| formula | system | theory | remark | result |
|---|---|---|---|---|
| Si(100)-(2×1) with H-Si-Si-H surface dimers (one H per dimer atom) | reaction Si-H* + Mo(PhEt)2 → Si-Mo(PhEt)(PhEt·H)* (Mo(PhEt)2 = bis(ethylbenzene)molybdenum), 1.18 nm² supercell | rev-vdW-DF2//r2SCAN+rVV10 | r2SCAN+rVV10 missed its lab check on barriers; a lower path may exist; an electron probably moves on adsorption; crowded by its periodic images; the saddle may be that of another motion | barrier height measured from the adsorbed state 1.40 eV |
| amorphous SiO2 surface bearing 4.1 OH per square nanometre | etch step (*O)2Si(OH)2 + HCl(g) → (*O)SiCl(OH)2 + *OH (HCl breaking the Si-O back bond), Si site, starting Si-O bonds (Å): 1.60, 1.63, 1.64, 1.64, cell 1.45 nm² | RPBE//r2SCAN+rVV10 | r2SCAN+rVV10 missed its lab check on barriers; one patch of a glass that a learned potential made; one site of one small amorphous model; the surface is metastable, as it has a lower form | barrier height measured from the adsorbed state 1.34 eV; ETS relative to the separated reactants 1.49 eV; reverse reaction barrier 1.51 eV; Ea,overall (largest rise from any state to a later one) 1.49 eV |